At the r2SCAN+rVV10 level, the rhombohedral Co$_{6}$Nb$_{2}$Ta$_{5}$(10$\bar{1}$1) surface in R$\bar{3}$m (film 4.2 angstroms in thickness) shows a work function Φ of 4.28 eV.

At the r2SCAN+D3(BJ) level, a sheet of NbWTe4 in Cm (1 layer) shows a work function Φ of 5.08 eV.

At the r²SCAN level, the (0001) surface of Ta4Nb3 in R-3m (19.8 Å film) shows a work function Φ of 3.97 eV.

According to HSE06, the hexagonal As$_{2}$RhSc$_{6}$(10$\bar{1}$0) surface in P$\bar{6}$2m (film 6.3 angstroms in thickness) has a work function Φ of 3.04 eV.

At the PBEsol level, the tetragonal NbW(001) surface in P4/nmm (film 12.9 angstroms in thickness) shows a work function Φ of 3.95 eV.

According to v2-sregTM, the cubic Pt$_{3}$Rh(111) surface in Pm$\bar{3}$m (film 9.0 angstroms in thickness) has a work function Φ of 5.62 eV.

At the PBEsol level, the (110) surface of RuRh2NiAl4 in P4mm (6.3 Å film) shows a work function Φ of 4.86 eV.

At the optB88-vdW level, the tetragonal Ge$_{3}$Ti$_{4}$W(101) surface in I4/mcm (film 9.0 angstroms in thickness) shows a work function Φ of 4.13 eV.

According to BEEF-vdW, the (001) surface of Sc4AsSe4 in I4/m (5.4 Å film) has a work function Φ of 3.89 eV.

At the r²SCAN level, the tetragonal AlNbRh$_{2}$(110) surface in P4/mmm (film 6.1 angstroms in thickness) shows a work function Φ of 4.55 eV.

According to r²SCAN, the orthorhombic Pd$_{5}$Sn$_{2}$(010) surface in Ibam (film 12.5 angstroms in thickness) has a work function Φ of 4.33 eV.

At the PBEsol level, the (110) surface of Mg4La2PtAg in Amm2 (5.8 Å film) shows a work function Φ of 3.45 eV.

At the r²SCAN level, the orthorhombic InZr$_{5}$(010) surface in Cmmm (film 6.8 angstroms in thickness) shows a work function Φ of 3.84 eV.

At the HSE06 level, the hexagonal Mg$_{2}$NiSi(11$\bar{2}$0) surface in P6$_{3}$/mmc (film 10.2 angstroms in thickness) shows a work function Φ of 4.10 eV.

According to HISS, the (100) surface of FePt2Ni8 in C2/m (12.3 Å film) (remark: doubtful: the cells may be in different spin or electronic states, so their differences needn't come from the stated change) has a work function Φ of 4.74 eV.

According to PBEsol, the monoclinic BiO$_{6}$Pb$_{2}$Ru(001) surface in P2$_{1}$/c (film 8.3 angstroms in thickness) (remark: not the ground state) has a work function Φ of 4.17 eV.

According to HSE06, the tetragonal IrY$_{5}$Zn$_{4}$(110) surface in P4/mmm (film 7.4 angstroms in thickness) has a work function Φ of 3.58 eV.

According to PBEsol, the monoclinic ordered Mn$_{2}$Ga$_{0.5}$Al$_{2.5}$(100) surface in C2/m (film 11.8 angstroms in thickness) has a work function Φ of 4.55 eV.

At the PBEsol level, the orthorhombic AlPd$_{2}$Sr(100) surface in Pmmn (film 8.6 angstroms in thickness) shows a work function Φ of 3.58 eV.

According to HSE06, a (010)-cut slab of In$_{2}$Sc$_{3}$Se$_{6}$ (roughly 12 angstroms thick, using the ordered phase's crystallographic axes, outermost indium atoms replaced by bismuth) has a work function Φ of 4.23 eV.

According to PBEsol, the (110) surface of Fe2Co3Pt5 in P4/mmm (3.8 Å film) has a work function Φ of 5.21 eV.

At the HSE06 level, the tetragonal Ag$_{2}$Zr(100) surface in I4/mmm (film 8.8 angstroms in thickness) shows a work function Φ of 3.87 eV.

At the vdW-DF-cx level, the tetragonal ordered Mg$_{0.5}$Zn$_{0.5}$Hf$_{2}$(101) surface in P4/mmm (film 12.2 angstroms in thickness) shows a work function Φ of 2.98 eV.

According to HSEsol, a (001) film of PtCu2 (about 11 Å thick, with Ag for the outermost Cu) has a work function Φ of 5.19 eV.